First-principles data

the reaction Ru(CH3NC(CH2)NCH3)* → Ru* + CH3NC(CH2)NCH3* on Ru(10-11)
functional: optB88-vdW//rev-vdW-DF2
remark: this method puts whole depositions too far uphill
reaction energy with each species adsorbed separately: -0.11 eV

bare Mo(110), reaction Cl* + SiH3* → SiH3Cl (ligand's removal by a reducing agent's fragment; following SiH3Cl → SiH3* + Cl*; the grafted Si is bonded to three Mo of the surface), 1.12 nm² cell
functional: r2SCAN+rVV10
remark: not checked against measurements
E_rxn to fully separated products: 3.93 eV

loss of one F atom from adsorbed CF2O to the Ir(211) surface, leaving CFO* and F*
functional: RPBE//rev-vdW-DF2
remark: not checked against measurements
reaction energy with each species adsorbed separately: -1.10 eV

amorphous SiO2 with 4.1×10¹⁴ OH/cm², reaction [C2H3O2]* + HfCp(NMe2)3 → NMe2* + [C2H3O2]Hf(C5H5)(NMe2)2 (HfCp(NMe2)3 = (cyclopentadienyl)tris(dimethylamido)hafnium) at a full inhibitor layer of acetic acid (bound by AcOH + OH* → C2H3O2* + H2O; 3.4 per nm²), 1.45 nm² cell
functional: ωB97M-V//r2SCAN+rVV10
remark: not checked against measurements; one patch of a glass that a learned potential made; the separated products may be too high; the slab has a lower form
net reaction energy with reactants and products at infinite separation: -0.50 eV

reaction of surface-bound NH3 with one oxygen adatom that leaves NH2 and OH adsorbed on the Mo/N-terminated (001) face of beta-phase Mo2N
functional: optB88-vdW//rev-vdW-DF2
remark: not checked against measurements; the program warned about an electronic state
reaction energy with each species adsorbed separately: 0.12 eV